First-principles data

Formula & Case & Method & Remark & Segregation energy from its most stable site in bulk Ru, mean per solute atom (negative if bound) [eV] \\
\hline
S at an asymmetric GB (misorientation angle 70°, planes (10 -6 -4 1)/(8 -6 -2 -9)) in Ru (hcp) & lowest-energy configuration found, 3.97 solute atoms/nm² & DFT-r2SCAN & not checked against measurements; the solute changed the boundary's structure; a lower structure may exist & -3.23 \\